r2SCAN+rVV10 on rescaled rev-vdW-DF2 geometries gives an interstitial O atom just below the stepped (10-15) surface of ruthenium (oxygen overlayer of 14.8 atoms/nm² (15 per cell), most loosely bound atom at its most stable interstitial site 2.15–4.3 Å deep, others left adsorbed) (remark: the same calculation in rev-vdW-DF2 missed its lab check on pure metals) an energy relative to adsorbed O of 2.76 eV. BEEF-vdW on rescaled rev-vdW-DF2 geometries predicts that subsurface O_i at the Si-terminated C49-TiSi2(021) surface (axes a < c < b, the most weakly bound atom of an adsorbed layer of 4.9 O atoms/nm² (4 per cell), with the others left on the surface, most stable site 2.37 to 4.73 Å deep) (remark: the same calculation in rev-vdW-DF2 missed its lab check on pure metals; the real surface would probably be partly covered by its own adatoms) has an energy relative to adsorbed O of 3.25 eV. BEEF-vdW on rescaled rev-vdW-DF2 geometries gives subsurface O interstitial in Si-terminated RhSi(011) with the MnP structure (b < a < c setting, least strongly bound O of an adlayer of 10.1 nm⁻² (8/cell), others kept on the surface, lowest-energy site at 2.15 to 4.3 Å depth) (remark: the same calculation in rev-vdW-DF2 missed its lab check on pure metals; the layer reconstructs the surface, and other reconstructions may be lower; a whole plane shifted sideways, so it may depend on the slab's size; reference state: metastable, as a structure with a displaced host atom lies over 1 eV lower) an energy relative to adsorbed O of 0.74 eV.